DFT results

AMSET without the carriers' screening of phonons (r2SCAN's bands fitted to HSE06's, with spin-orbit coupling) predicts that BeZn3Te4 [P-43m, No. 215] has a Seebeck coefficient calculated with AMSET at 900 K and an electron concentration of 10¹⁹ cm⁻³ of -479 uV/K and an inverse electron lifetime due to polar phonons in the impurity-free crystal at 900 K of 117.7 per ps.

AMSET without the carriers' screening of phonons (r2SCAN's bands fitted to HSE06's, with spin-orbit coupling) gives 1T-HfS2 [P-3m1] a Seebeck coefficient calculated with AMSET at 900 K and an electron concentration of 10¹⁹ cm⁻³ of -556 uV/K, a μ_e (AMSET, 900 K, second-best axis) of 9 cm²/Vs, an inverse electron lifetime due to polar phonons in the impurity-free crystal at 900 K of 412.3 per ps, a polar optical phonon (POP) fraction of intrinsic electron scattering at 900 K of 93 %, a best-to-worst-axis S²σ ratio at 900 K from AMSET, at the electron concentration that maximizes the best-axis S²σ of 55.8 and a peak n-type thermoelectric power factor S²σ at 900 K along the most favorable axis, from AMSET of 41.5 μW/(cm K²).

AMSET without the carriers' screening of phonons (r2SCAN's bands fitted to HSE06's, with spin-orbit coupling) predicts that CdI2-type SiS2 [P-3m1] has a Seebeck coefficient calculated with AMSET at 900 K and an electron concentration of 10¹⁹ cm⁻³ of -489 uV/K, an inverse electron lifetime due to polar phonons in the impurity-free crystal at 900 K of 176.3 per ps, a polar optical phonon (POP) fraction of intrinsic electron scattering at 900 K of 74 % and an AMSET n-type conductivity at 900 K for n = 10¹⁹ cm⁻³ of 26 S/cm.

AMSET without the carriers' screening of phonons (r2SCAN's bands fitted to HSE06's, with spin-orbit coupling) gives BeZnTe2 [P-4m2, No. 115] a Seebeck coefficient calculated with AMSET at 900 K and an electron concentration of 10¹⁹ cm⁻³ of -397 uV/K and an inverse electron lifetime due to polar phonons in the impurity-free crystal at 900 K of 105.8 per ps.

AMSET without the carriers' screening of phonons (r2SCAN's bands fitted to HSE06's, with spin-orbit coupling) predicts that Zn2AsI [I-42d, No. 122] has a Seebeck coefficient calculated with AMSET at 900 K and an electron concentration of 10¹⁹ cm⁻³ of -203 uV/K, an inverse electron lifetime due to polar phonons in the impurity-free crystal at 900 K of 192.3 per ps, a polar optical phonon (POP) fraction of intrinsic electron scattering at 900 K of 94 % and an AMSET n-type conductivity at 900 K for n = 10¹⁹ cm⁻³ of 74 S/cm.

AMSET without the carriers' screening of phonons (r2SCAN's bands fitted to HSE06's, with spin-orbit coupling) gives ZnCu2GeTeS3 [P1, No. 1] (temperature: 900, bands: hse06, carriers: electrons, doping: 19) a Seebeck coefficient calculated with AMSET at 900 K and an electron concentration of 10¹⁹ cm⁻³ of -367 uV/K, a peak n-type thermoelectric power factor S²σ at 900 K from AMSET of 14.1 μW/(cm K²), a peak n-type thermoelectric power factor S²σ at 900 K along the most favorable axis, from AMSET of 17.9 μW/(cm K²), a best-to-worst-axis S²σ ratio at 900 K from AMSET, at the electron concentration that maximizes the best-axis S²σ of 1.9 and a zT_max (n-type, 900 K, assumed κ_lat) of 0.91.

AMSET without the carriers' screening of phonons (r2SCAN's bands fitted to HSE06's, with spin-orbit coupling) gives Al2ZnGeN4 [Pmn21, No. 31] (temperature: 900, bands: hse06, carriers: electrons, doping: 19) a Seebeck coefficient calculated with AMSET at 900 K and an electron concentration of 10¹⁹ cm⁻³ of -249 uV/K, a peak n-type thermoelectric power factor S²σ at 900 K from AMSET of 4.3 μW/(cm K²), a peak n-type thermoelectric power factor S²σ at 900 K along the most favorable axis, from AMSET of 4.4 μW/(cm K²), a best-to-worst-axis S²σ ratio at 900 K from AMSET, at the electron concentration that maximizes the best-axis S²σ of 1.1 and a zT_max (n-type, 900 K, assumed κ_lat) of 0.30.

AMSET without the carriers' screening of phonons (r2SCAN's bands fitted to HSE06's, with spin-orbit coupling) gives Bi3SbTe6 [R-3m, No. 166] a Seebeck coefficient calculated with AMSET at 900 K and an electron concentration of 10¹⁹ cm⁻³ of -68 uV/K, an inverse electron lifetime due to polar phonons in the impurity-free crystal at 900 K of 84.0 per ps and a polar optical phonon (POP) fraction of intrinsic electron scattering at 900 K of 88 %.

AMSET without the carriers' screening of phonons (r2SCAN's bands fitted to HSE06's, with spin-orbit coupling) gives Cu2Ga2Te3Se [C2] a Seebeck coefficient calculated with AMSET at 900 K and an electron concentration of 10¹⁹ cm⁻³ of -267 uV/K and an inverse electron lifetime due to polar phonons in the impurity-free crystal at 900 K of 36.9 per ps.

AMSET, without screening, in r2SCAN with spin-orbit coupling predicts that AlCdSbTe [R3m, No. 160] (temperature: 900, carriers: electrons, doping: 19) has a Seebeck coefficient calculated with AMSET at 900 K and an electron concentration of 10¹⁹ cm⁻³ of -442 uV/K.

AMSET without the carriers' screening of phonons (r2SCAN's bands fitted to HSE06's, with spin-orbit coupling) gives CdAg2SiTe4 [I-42m, No. 121] a Seebeck coefficient calculated with AMSET at 900 K and an electron concentration of 10¹⁹ cm⁻³ of -220 uV/K, an inverse electron lifetime due to polar phonons in the impurity-free crystal at 900 K of 67.6 per ps and a polar optical phonon (POP) fraction of intrinsic electron scattering at 900 K of 89 %.